Calculated properties

GaYSe2 (space group R-3m), (11-20) slab, film thickness 8.1 Å by r2SCAN → theoretical band gap 1.33 eV
Ni4Pd4Co (space group I4/mmm) by HSE06 → N(E) within ~0.4 eV of EF 0.337 states/eV per atom, spin polarization around the Fermi energy -33.95 %, max. atomic spin moment ms 2.446 μB
CuCaP2, slab cut parallel to the (100) plane, ~10 Å thick, indexed on the ordered crystal's axes, outermost Ca replaced by La by HSE06 → N(E) within ~0.2 eV of EF 0.261 states/eV per atom, spin polarization around the Fermi energy 21.33 %, max. atomic spin moment ms 0.052 μB
ScNi2Al (space group Fm-3m), Co substituting for Ni, 1 in 16 by r2SCAN → N(E) within ~0.4 eV of EF 0.631 states/eV per atom
La2PdCu3As4 (space group P-4m2), neutral Pd-on-Cu antisite (5-fold site), 30-atom cell by HSE06 → N(E) within ~0.4 eV of EF 0.259 states/eV per atom
Ag2KRbTe2 (space group P-3m1) by PBEsol → Debye temperature (elastic) 182.6 K
InTl3Te2 (space group Cm) by PBEsol → mixing enthalpy with respect to P63/mmc In2Te and P63/mmc Tl2Te 3.452 meV atom⁻¹
ScNiAlN (space group P4/nmm) by r2SCAN → a-axis lattice constant 3.345 Å, c lattice constant 9.156 Å, ρ 4.688 g/cm^3, mean NN distance 2.057 Å, shortest interatomic distance d_min 1.887 Å